Calculated properties

Compound & Case & Method & Remark & Result \\
\hline
gaseous ZrC10H27N3Si, the monomer of Zr2(C6H15NSi)2(NMe2)4 (C6H15NSi has SMILES CC[Si]([N-2])(CC)CC) & from the crystal with space group P21/c, 2 formula units per primitive cell, hypothetical packing copied from the Ti analogue & rev-vdW-DF2 & - & dipole moment magnitude 4.42 D; smallest harmonic vibrational wavenumber ν̃_min 14 1/cm \\
hydroxylated α-Al2O3(1-102), with 4.1 terminal OH and 4.1 bridging OH per nm² & etch step *Al + *OH + HF(g) + NH3(g) → *Al-F + H2O(g) + NH3(g) (HF turning OH into H2O, with NH3 as the proton's relay), 1.22 nm² cell & r2SCAN+rVV10 & not checked against measurements; a barrierless path may exist; a higher saddle may lie on the way; the saddle covers only a later part of the step & activation energy relative to the start of the reaction path 0.49 eV; transition-state energy minus the sum of the isolated reactant energies -2.61 eV \\
AlN & tungsten on the aluminum site, charge -1, spin 2, about Cs symmetry, nucleus: Al with 4 N at 1.83 to 1.90 Å, 3.32 Å from the atom with the most spin, mean of 2 alike & HSE06 hybrid DFT & sensitive to the k-mesh & ²⁷Al quadrupolar coupling constant -3.67 MHz; asymmetry parameter η 0.58; spin density integrated over the atom's Voronoi cell 0.024 electrons; atomic s spin population ρ$_{s}$ (PAW sphere) 0.004 electrons; spin-up minus spin-down p occupation in the atom's PAW sphere 0.005 electrons; d contribution to the site's PAW-sphere spin magnetisation 0.005 electrons \\
the reaction RhCp(CO)2* + O* → RhCp(CO)* + CO2* on Rh(100) & - & harmonic transition-state theory on rev-vdW-DF2 & this method missed its lab check on barriers; an adsorbate's ring lies on the surface, and has nearly left its metal; only an estimate, as no saddle converged & log10 of the forward rate constant in s⁻¹ at 200 °C, per site at unit coverages -0.7; log10 of the forward rate constant in s⁻¹ at 300 °C, per site at unit coverages 1.6; log10 of the forward rate constant in s⁻¹ at 400 °C, per site at unit coverages 3.2 \\
SiO$_{2}$ on Si$_{0.75}$Ge$_{0.25}$(110) coherently strained to Si & Si dangling bond (backed by three Si, a centre of the Pb family) near the interface, 0.7 Å into the Si0.75Ge0.25 from interface 2, total charge 0, reaction: Si• + H2O → Si-OH + H & r2SCAN+rVV10 + transition-state theory with a kT/h prefactor & one path at one site in one model; the bonds that change differ from those named; the released atom ends up bonded, not free; the products have a lower arrangement; not checked against measurements & log10 k_−1 (k_−1 in s⁻¹, reverse step, ZPE-corrected) at 125 °C 6.1; log10 k_−1 (k_−1 in s⁻¹, reverse step, ZPE-corrected) at 400 °C 9.1 \\
hydroxylated wurtzite ZnO(0001) (5.6 bridging OH/nm²) & Sn atom (in ClHOSn; bonded to O and Cl, and to 2 O of the surface) of the adsorbed product of the step O-SnCl3* + H2O → O-SnCl2(OH)* + HCl (earlier: SnCl4 binds at O-H and loses Cl as HCl), adsorption density 0.92 nm⁻² & PBEsol ΔSCF on r2SCAN+rVV10 geometries & not checked against measurements; the slab has an unscreened polarization field; the product may have lower forms; less sure, as electrons probably drifted into a level that the hole pulls down & ΔBE(Sn 3d5/2) vs. gas-phase SnCl$_{4}$ (reference Sn bonded to 4 Cl) -4.92 eV \\
the reaction SiHCl3* → SiHCl2* + Cl* on Si-terminated CoSi2(111) precovered with 6.3 CH2CHCH2 per nm² & 1.12 nm² cell & r2SCAN+rVV10//rev-vdW-DF2 & not checked against measurements; the surface itself rearranges; the layer rearranges into a higher form than its reference, and a lower one may exist; an adsorbed state may be short-lived; the search may have missed a lower arrangement of the layer & reaction energy with each species adsorbed separately 1.61 eV \\
non-crystalline In–Ga–Zn oxide with [In]:[Ga]:[Zn] = 1:1:4 & O atom (of a hydroxyl; neighbours Zn at 2.04 Å (which has 4 O), Ga at 2.07 Å (5 O), Zn at 2.31 Å (4 O); H at 0.988 Å; 0.99 Å from the defect) at interstitial H (charge -1; as a hydroxyl; nearest metals Zn at 2.4 Å, Ga at 2.6 Å, Zn at 2.6 Å, Ga at 2.7 Å and Zn at 2.8 Å) & r2SCAN meta-GGA & not checked against measurements; a learned potential made the glass; the structure isn't a minimum in HSE06; it may ionize in a larger cell; metals trap two of the electrons, and in HSE06 such forms are almost never as stable as charge +1; includes a lasting rearrangement of the glass; without the cell's charged background, about 0.2 eV higher per unit of positive charge; with the core hole its sign may differ & O 1s binding energy shift without final-state effects, relative to the O average in the defect-free film 0.09 eV; ΔE$_{B}$(O 1s, initial state) with respect to the same site in the defect-free cell 0.17 eV \\
β-PbF$_{2}$ (111) surface & reaction Pb(C2H5)2* → Pb vacancy + Pb(C2H5)2(g) at a top Pb atom (originally bonded to 7 F), 1.35 nm² surface cell & rev-vdW-DF2//r2SCAN+rVV10 & not checked against measurements; a state may be metastable; includes a rearrangement of the surface; may include a rearrangement of the surface; the vacancy's form may be peculiar to r2SCAN+rVV10 & E$_{des}$(etch product) 1.35 eV \\
Al vacancy near the interface of a SiO$_{2}$ layer on the polar faces of Al$_{0.25}$Ga$_{0.75}$N & interface 2: N-polar Al$_{0.25}$Ga$_{0.75}$N(000-1) against SiO$_{2}$, site 1.4 Å into Al$_{0.25}$Ga$_{0.75}$N with 4 N neighbours & r2SCAN meta-GGA & one site in one model; the same calculation in HSE06 missed its lab check & trap energy E$_{T}$ − E$_{V}$ for the -1/-2 transition, with respect to the Al$_{0.25}$Ga$_{0.75}$N valence band 1.62 eV; trap energy E$_{T}$ − E$_{V}$ for the -2/-3 transition, with respect to the Al$_{0.25}$Ga$_{0.75}$N valence band 2.47 eV \\
polar Pca2₁ ZrO$_{2}$ containing Be on 3.12% of cation sites together with compensating O-site vacancies on 1.56% of O sites & Zr$_{31}$BeO$_{63}$ SQS (one configuration), (001) film strained biaxially by -2%, collective polarization reversal, o-t-o path & r2SCAN+rVV10 & - & average anion displacement relative to the cations 0.558 angstrom; effective charge of an anion over its travel -2.06 e \\
hydroxylated monoclinic HfO2(001), with 7.6 bridging OH per nm² & band of the antisymmetric Hf-O stretch of OH bonded to two Hf (4 modes per cell) at the reacting site after the step O-H* + MoO2Cl2 → O-MoO2Cl* + HCl, 1.1 nm² cell & DFT (PBEsol) & not checked against measurements; the product may have lower forms; less sure, as it couples to atoms that were held & out-of-plane IR intensity per cell 15 km/mol \\